Simulation summary

According to HSE06@PBE, PbSbS2Br (space group C2/m) has a theoretical smallest direct gap of 2.012 eV.
According to LDA+U, tetragonal tantalum niobium oxide TaNbO5 (space group I4mm) has a theoretical smallest direct gap of 1.117 eV.
According to PBEsol0, cubic Al4SbAs3 (space group P-43m) has a theoretical smallest direct gap of 2.016 eV.
At the HSE06@PBE level, a 2D sheet of GaAsP2 shows a theoretical smallest direct gap of 1.123 eV.